PBE+U predicts that CoTeO$_{2}$F$_{2}$ [C2/c] has a largest spin moment on one atom of 2.770 μB.
HSE06 gives PbZrO3 [P4mm] a theoretical band gap of 3.2 eV.
vdW-DF predicts that CaAl2Si2-type BaCd$_{2}$As$_{2}$ [P-3m1] (remark: without LO-TO splitting) has a highest zone-center phonon of 152 cm-1.
revPBE predicts that Ni$_{4}$As$_{3}$Bi [Pmm2] (under uniaxial strain of -1% in the [100] direction) has a theoretical band gap of 0.0 eV.
r2SCAN+D3(BJ) gives WMo3S8 [Imm2] a hole mass (harmonic mean over directions) of 0.708 m_e.
PBEsol gives BaPbTi$_{2}$O$_{6}$ [P4/mmm] a theoretical smallest direct gap of 1.919 eV.
r²SCAN predicts that LuPdIn [P-62m] has a volume of 21 Å³/atom.
SCAN predicts that InGa$_{2}$AlO$_{6}$ [R3] has a theoretical smallest direct gap of 3.489 eV.